First-principles data

[optB88-vdW] TaNbC2 (space group P-1), neutral C vacancy (site 2 of 5), 32-atom cell: density of states within about 0.4 eV of the Fermi level = 0.356 states/eV per atom